Simulation summary

Crystal	Space group	Functional	Remark	Mixing energy relative to MgGeO3 and MgSnO3 in the Cmcm structure [meV atom⁻¹]
ordered MgSn0.5Ge0.5O3	C2/m, no. 12	DFT (PBEsol)	doubtful: the cell and its end members may not have kept one structure	11.91